| crystal | symmetry | case | theory | remark | result | expt. |
|---|---|---|---|---|---|---|
| SrAgZnGe₂ | I-4m2 | - | PET-OMat-S (machine-learned potential) | - | formation energy from the elements -0.38 eV per atom | - |
| MgTaIrZn | F-43m | - | DFT-PBEsol | without LO-TO splitting | highest Γ-point phonon frequency 309 cm-1 | - |
| LaY₃Fe₄C₄ | I4mm | - | DFT-r2SCAN | without LO-TO splitting | highest Γ-point phonon frequency 568 cm-1 | - |
| CuV₂O₆ | P-1 | uniaxially strained by +1% along [001], zero transverse strain | DFT-r2SCAN | - | net spin moment 0.11 μB per atom | - |
| MgHgZnTe₃ | Pmm2 | - | PET-OMat-S (machine-learned potential) | - | lowest optical phonon frequency at Γ (imaginary shown as negative) 22.15 cm-1; isotropic average of the lattice thermal conductivity tensor at 300 K 1.599 W m-1 K-1; isotopically pure lattice thermal conductivity κ_pure at 300 K, averaged over x, y and z 1.622 W m-1 K-1 | - |
| Hf2TiS6 | P-3m1 | +2% biaxial strain in the (0001) plane | r2SCAN+D3(BJ) | - | strain energy per atom 9.048 meV atom⁻¹; average in-plane stress (σ_xx + σ_yy)/2 (tensile > 0) 3.292 GPa | - |
| Sr₄Se₂BrCl₃ | Cm | - | DFT-r2SCAN | without LO-TO splitting | highest Γ-point phonon frequency 196 cm-1 | - |
| CsAg3Se2 | P-3m1 | - | PET-MAD-S 1.6 (machine-learned potential) | doubtful: it relaxed to a cell whose proportions differ from the given one's by over 8% | formation energy from the elements -0.52 eV per atom | - |
| Cu₂ZnSiSSe₃ | Cm | +1.6% biaxial strain in (001), no Poisson relaxation | DFT-HSE06 | - | computed E_g (direct) 1.631 eV; strain energy per atom 4.938 meV atom⁻¹; average in-plane stress (σ_xx + σ_yy)/2 (tensile > 0) 2.297 GPa | - |
| CsSrInBr₆ | P312 | - | LC-ωPBE+SOC | - | computed E_g (direct) 9.128 eV | - |
| TiPdSi | P6₃mc | - | PET-OMat-S (machine-learned potential) | - | elastic stiffness constant C44 61.19 GPa; polycrystalline Poisson's ratio ν (Hill average) 0.331; longitudinal sound velocity v_l (polycrystalline) 5.727 km/s; shear sound speed (polycrystalline) 2.876 km/s; Debye temperature from elastic constants 386.1 K | - |
| Y₄SiGeS₂ | I-4m2 | - | DFT-r2SCAN | - | formation energy from the elements -1.70 eV per atom | - |
| Ba₂SrAu₃O₆ | C2/m | - | HSE03 | - | mean atomic volume 22.2 A^3/atom | - |
| In₄Ga₃As₇ | R3m | - | DFT-HSE06 | - | computed VBM–CBM gap 0.44 eV | - |
| Cd₃ZnHgSe₃Te₂ | Cm | - | MACE-MPA-0+D3(BJ) (machine-learned potential) | - | mean atomic volume 29.9 A^3/atom | - |
| KNi2Se2 | I4/mmm | at 4 GPa | PBEsol+DMFT | - | largest local d moment surviving at long times in the paramagnet 0.211 μ_B; maximum short-time (τ = 0) d-shell moment 1.043 μ_B; effective mass enhancement 1.641 | - |
| wurtzite CdSe | P63mc | at 2 GPa | DFT-PBEsol | - | computed E_g (direct) 0.603 eV | CdSe (hexagonal, P63mc) at ambient pressure: band gap 1.7 eV |
| WTlOBr4 | C2/m | - | vdW-DF3-opt2 | - | density of states N(E) averaged over approximately E_F ± 0.4 eV 0.588 states/eV per atom | - |
| KLiNb₂O₆ | R3m | - | AM05 | - | conduction-band effective mass 0.83 m0 | - |
| TaNbAgCl₁₂ | P1 | - | HSE06+D3(BJ) | - | highest Γ-point phonon frequency of the simulation cell 422.7 cm-1; mixing enthalpy with respect to P-1 Ta₂AgCl₁₂ and P-1 Nb₂AgCl₁₂ -0.117 meV atom⁻¹ | - |
| NbAgAu | P6₃/mmc | - | DFT-HSE06 | - | formation energy from the elements 0.06 eV per atom | - |
| TiSiO₄ | I-4m2 | - | AM05 | - | mean atomic volume 10.1 A^3/atom | - |
| Ca₃Al₂Te₆ | R3 | - | DFT-PBEsol | - | a-axis length 8.588 angstrom; c-axis length 18.91 angstrom; volumetric mass density 3.877 g/cm^3; mean nearest-neighbour distance 2.732 angstrom; shortest Al–neighbor distance in the first coordination shell 2.571 angstrom; longest center-to-vertex distance in the Al coordination polyhedron 2.723 angstrom | - |
| Co₂B | I4/mcm | - | TM | - | computed VBM–CBM gap 0.00 eV | band gap 0 eV (a metal, no gap) |